Computed values

* monoclinic GeClBr (space group C2/m, No. 12), at 2 GPa: GLLB-SC electron effective mass m* 0.49 m₀
* tetragonal PbK₂Br₆ (space group I4/m, No. 87): PBEsol electron effective mass m* 0.34 m₀
* triclinic C₈H₁₀N₁₄O₄ (space group P1̄, No. 2), -2% biaxial strain in the (001) plane: r2SCAN+D4 (remark: doubtful) electron effective mass m* 3.03 m₀
* monoclinic InGeS₃ (space group C2/m, No. 12): r2SCAN+D3(BJ) electron effective mass m* 0.32 m₀
* cubic Sn₃As₄ (space group P4̄3m, No. 215), at 2 GPa: PBEsol+D3 electron effective mass m* 0.24 m₀
* orthorhombic calcium tetraborate (space group Cmcm, No. 63), +3.6% biaxial strain in the (001) plane: PBEsol electron effective mass m* 0.66 m₀
* thiourea (CH₄N₂S) phase VI, at 6 GPa: HSE06+D3 electron effective mass m* 1.49 m₀
* rhombohedral SrCdPBr (space group R3m, No. 160): r2SCAN electron effective mass m* 0.19 m₀
* orthorhombic AlGaInN₃ (space group I2₁2₁2₁, No. 24): PBEsol electron effective mass m* 0.16 m₀
* GdInS2 (space group R-3m): r2SCAN electron effective mass m* 1.01 m₀
* MgHg2S3 (space group Cc): r2SCAN electron effective mass m* 0.14 m₀
* monoclinic Zn₃Hg₃Se₄Te₂ (space group Cm, No. 8): r2SCAN (remark: doubtful: the gap is so narrow that the bands may be inverted) electron effective mass m* 0.04 m₀
* hexagonal WZnN₂ (space group P6₃/mmc, No. 194): PBEsol (remark: doubtful: the gap is so narrow that the bands may be inverted) electron effective mass m* 0.44 m₀
* 3R β-CuCNS, -0.8% uniaxial strain along [11-20]: r2SCAN (remark: doubtful) electron effective mass m* 1.57 m₀
* orthorhombic La₂MgSrO₅ (space group Immm, No. 71): rSCAN electron effective mass m* 1.06 m₀
* monoclinic SnNiSe₃ (space group C2/m, No. 12): r2SCAN+rVV10 electron effective mass m* 0.43 m₀